DFT results

[a mean-field microkinetic model on r2SCAN+rVV10//rev-vdW-DF2 (worse than guessing on published processes)] thermal ALD of Rh on Rh(111) using Rh(CH2CHCH2)(CO)2 and N2H4, doses: 10 Pa for 2 s then 100 Pa for 10 s, with 5 s purges (remark: this model missed its lab check; the model has no sink for the precursor's carbon, so any that stays limits growth; the slab's lower magnetic state isn't used; no growth of Rh, with solid C favoured; that may be false, as this functional puts deposition too far uphill): net Rh growth per cycle (200 °C) = 0.13 atoms/nm²